Computed values

Formula; Symmetry; System; Functional; Remark; Result
Mg4LaY; F-43m, cubic; Ag_Mg, site fraction 1/32; r²SCAN; -; density of states N(E) averaged over approximately EF ± 0.4 eV 0.912 states/eV per atom
Mo3S3SeTe2; Cm, monoclinic; -; HSE06+D3; -; me* 0.69 m₀
KNaMoO2F4; P4/nmm; (100) surface, 6.0 Å film; HISS; -; calculated bandgap 5.04 eV
Al5P2Sb3; Imm2, orthorhombic; -; r²SCAN; -; reciprocal of the direction-averaged inverse hole effective mass 0.321 m₀
PdAuAgIn; I-4m2, tetragonal; -; SevenNet-l3i5 (machine-learned potential); -; volume per atom 18.0 A^3/atom
Cs4Au2AsP; Amm2, orthorhombic; -; r²SCAN+D3(BJ); doubtful: it includes the strain energy of another functional's geometry; ΔH_mix relative to Cs2AuAs (Cmcm) and Cs2AuP (Cmcm) -0.450 meV atom⁻¹
Ti2Co3Sn2; R3m, rhombohedral; Fe_Co (site 2 of 3), site fraction 1/12; PBEsol; -; "density of states N(E) averaged over approximately EF ± 0.4 eV 0.587 states/eV per atom; spin polarization ratio near the Fermi energy 29.86 %; total spin magnetic moment of the cell 3 Bohr magnetons; maximum local spin moment 0.650 Bohr magnetons"
Hf2NbC3; I4/mmm, tetragonal; neutral Nb_Hf, supercell of 30 atoms; r²SCAN; -; "average outward movement of the atoms coordinating the defect site -0.021 angstrom; maximum atomic displacement in the host lattice 0.022 angstrom"
Sc2In2Ga3N7; Cm, monoclinic; -; HSE12s; -; calculated bandgap 2.98 eV
LaThPt4Si4; C2/m, monoclinic; neutral Pt_Si (site 2 of 2), supercell of 30 atoms; HSE12s; -; density of states N(E) averaged over approximately EF ± 0.4 eV 0.407 states/eV per atom
YbRhIn5; P4/mmm, tetragonal; neutral C_i, 28-atom supercell, referenced to the pure elements; MACE-MPA-0 (machine-learned potential); -; formation energy 2.44 eV
rubidium permanganate (RbMnO4); Pnma, orthorhombic; -; HSE06; -; "calculated widest band gap in the vicinity of the Fermi level 3.585 eV; calculated E_LUMO − E_HOMO 3.585 eV"
orthorhombic perovskite strontium hafnium oxide; Pnma, orthorhombic; Ca_Hf, site fraction 1/8; WC; doubtful: it includes the strain energy of another functional's geometry; substitution energy 7.67 eV
YMoN3(100) slab; Ama2, orthorhombic; t_film = 7.4 Å; r²SCAN; -; EA 2.60 eV
Zr3Zn3N; Fd-3m, cubic; Au_Zn (12-fold site), site fraction 1/12; r²SCAN; -; substitution energy -0.49 eV
MgZn6O7; R3m, rhombohedral; neutral Mg_Zn (site 5 of 6), 42-atom supercell, referenced to the pure elements; PBEsol; -; formation energy -2.39 eV
Rh6NiAl5; Cmmm; (010) surface, 12.6 Å film; SevenNet-l3i5 (machine-learned potential); -; surface energy per unit area 1.76 J/m^2
VZn3Ga3; R-3m, rhombohedral; -; r²SCAN; -; "unit-cell parameter a 5.279 angstrom; lattice constant c 13.52 angstrom"
Mg5Pd4In4(101) slab; I4/m, tetragonal; t_film = 9.9 Å; r²SCAN; -; density of states N(E) averaged over approximately EF ± 0.2 eV 0.383 states/eV per atom
SrCuBiSe3(010) slab; P2_1/m, monoclinic; t_film = 8.2 Å; BEEF-vdW; -; EA 3.56 eV
SrAu2AgZn2; P-3m1; (11-20) surface, 8.9 Å film; HSE06; -; electron work function 3.68 eV
ZrWCoSi2; I-4m2; (100) surface, 5.6 Å film; PBEsol; -; electron work function 4.55 eV
MgZn5S5Se; R3m, rhombohedral; neutral Se_i, supercell of 48 atoms; HSE06; -; maximum atomic displacement in the host lattice 1.439 angstrom
MgZn2HgSTe3; Pm, monoclinic; -; SOGGA; -; formation energy from the elements -0.43 eV atom⁻¹
V2RhPd2(110) slab; I4/mmm, tetragonal; t_film = 3.8 Å; PBEsol; -; density of states N(E) averaged over approximately EF ± 0.2 eV 1.196 states/eV per atom
InGaS2; P6_3mc, hexagonal; 2D form, 2 ML; rev-vdW-DF2; doubtful; reciprocal of the direction-averaged inverse hole effective mass 3.378 m₀
BaGaAl(100) slab; P4/nmm, tetragonal; t_film = 8.9 Å; PBEsol+D3(BJ); -; electron work function 2.80 eV
orthorhombic CaNbO3(100) slab; -; t_film = 8.5 Å; r²SCAN; -; "average nearest-neighbor distance 2.039 angstrom; distance between the top and bottom atomic planes of the slab 7.471 angstrom; shortest interatomic contact 1.849 angstrom"
SnNi2SeS2; C2/m, monoclinic; -; PBEsol; -; volume per atom 17.0 A^3/atom
anticotunnite dimagnesium silicide(010) slab; -; t_film = 4.2 Å; PBEsol; -; ionization energy 3.56 eV
Ta3NbMn2(101) slab; P4/mmm, tetragonal; t_film = 11.7 Å; PBEsol; -; electron work function 4.12 eV
Ta5Nb2MoC8; C2/m, monoclinic; -; r²SCAN; -; "unit-cell parameter a 10.90 angstrom; unit-cell parameter b 6.304 angstrom; lattice constant c 6.301 angstrom"